According to r2SCAN, orthorhombic osmium ditelluride (100) in Pnnm (10.5 Å slab) has a mean distance to the closest neighbouring atom of 2.579 Å, a height difference between the highest and lowest nuclei in the film of 10.33 Å and a closest atom–atom distance of 2.511 Å.
According to PBEsol, tetragonal scandium manganese silicide ScMnSi (100) in P4/nmm (3.7 Å slab) has a mean distance to the closest neighbouring atom of 2.426 Å, a height difference between the highest and lowest nuclei in the film of 1.790 Å and a closest atom–atom distance of 2.341 Å.